First-principles data

## NaCl [#160]
HLE17 results
remark: doubtful
hole effective mass (harmonic mean over directions): 3.077 m_0